Computed values

Al_In + H near the interface of amorphous HfO₂ on amorphous In₂O₃, depth in a-In₂O₃ = 3.0 Å, relative to interface 1 by r²SCAN (remark: one site in one model; shallow levels aren't counted) → stable charge with the Fermi level at the VBM of amorphous In2O3 3 e, stable charge with the Fermi level at the CBM of amorphous In2O3 1 e